Calculated properties

DFT (PBEsol) predicts that Pd diffusing along the Cu(111)/TiN(111) CSL interface (Ti termination) (periodic interface cell with 4:3 surface cells, 30° between the lattices, TiN strain -2.4% × -2.4%) (remark: the same calculation in r2SCAN missed its lab check; an idealized interface; may depend on the cell's width) has an energy of the Pd interstitial or interstitialcy above the most stable state of Pd there of 3.34 eV.